r2SCAN+rVV10 gives hexagonal BN (0001)/CaNb2O4 (011) a W_sep of 0.63 J m⁻², a shortest interatomic distance across the interface of 2.46 Å and an interface dipole Δ of -0.19 eV.
r2SCAN+rVV10 predicts that LuPd (110)/WP2 (010) has a W_sep of 2.18 J m⁻², a shortest interatomic distance across the interface of 2.37 Å and an interfacial contact potential of -1.49 eV.
r2SCAN with HSE06 band edges predicts that a film of TaPd2 on c-BN (001) (remark: this method failed its lab check) has a φBn of 3.01 eV and a φBp of 2.78 eV.
r2SCAN+rVV10 gives ZrSi2 (010)/Lu2WO6 (101) (remark: this method failed a lab check: work of separation) a W_sep of 2.38 J m⁻².
dielectric-dependent PBE0 gives the a-Al0.8Si0.2O1.6/4H-SiC interface (remark: a learned potential made the glass) a computed insulator band gap of 7.533 eV.
a dielectric-dependent hybrid + SOC predicts that β-Al0.25Ga1.75O3/β-Al1.25Ga0.75O3 on β-Al1.25Ga0.75O3(010) has a conduction band offset ΔEc (positive if lower in β-Al0.25Ga1.75O3) of 1.119 eV, a computed energy gap of β-Al0.25Ga1.75O3 of 5.501 eV and a computed energy gap of β-Al1.25Ga0.75O3 of 6.737 eV.
r2SCAN+rVV10 predicts that YAlO3 (100) covered by Co (0001) (remark: this method failed a lab check: a work of adhesion's change between two substrates) has a W_sep of 1.38 J m⁻², a work of adhesion (lesser of the work of separation and twice the metal surface energy) of 1.38 J m⁻² and an equilibrium wetting angle θeq of 117 degrees.
r2SCAN+rVV10 with HSE06 band edges gives monolayer ZrSSe stacked on monolayer WS2 (remark: this method failed a lab check: barrier for holes) a valence band offset ΔEv (positive if lower in ZrSSe) of 0.442 eV.
r2SCAN+rVV10 with HSE06 band edges predicts that PrOCl (001) on top of InSb (100) (remark: 4f levels left out) has a valence band offset ΔEv (positive if lower in InSb) of -3.96 eV and a conduction band offset ΔEc (positive if lower in InSb) of 1.84 eV.
r2SCAN+rVV10 with HSE06 band edges gives Pb(111) on Hf-ended SrHfO3(101) (orthorhombic perovskite structure) a φBn of 2.65 eV.
r2SCAN+rVV10 gives BiNbO4 (010)/AlGaN2 (100) [wurtzite (11-20)] a W_sep of 1.66 J m⁻², a shortest interatomic distance across the interface of 1.90 Å and an interface dipole Δ of -2.66 eV.
HSE06 + SOC predicts that the GaAs0.25Sb0.75–GaAs0.625Sb0.375 heterointerface on InP(001) has a conduction band offset ΔEc (positive if lower in GaAs0.25Sb0.75) of -0.256 eV, a valence band offset ΔEv (positive if lower in GaAs0.625Sb0.375) of 0.259 eV, a computed energy gap of GaAs0.25Sb0.75 of 0.634 eV and a computed energy gap of GaAs0.625Sb0.375 of 0.637 eV.
HSE06 gives substitutional Sc on the Ti site at the Ti3SiC2(0001)/4H-SiC(0001) interface (3.05×10¹⁴ atoms/cm²) (remark: an idealized interface; the same calculation in r2SCAN failed its lab check on Si and Ge) an energy difference ΔE for Ti-site substitution in the first Ti3SiC2 atomic layer, measured from the main interface site of 0.00 eV and an energy at the Ti site in bulk Ti3SiC2 relative to the main interface site of -0.10 eV.
r2SCAN+rVV10 predicts that PbWO4 (101) covered by Al (111) has an interfacial distance of 2.36 Å.
r2SCAN+rVV10 gives Pt (111)/Na4OI2 (001) (remark: this method failed a lab check: work of separation) a W_sep of 0.72 J m⁻².
r2SCAN with HSE06 band edges gives a film of TiCu on GaP (100) (remark: this method failed its lab check) a φBn of 1.02 eV and a φBp of 1.21 eV.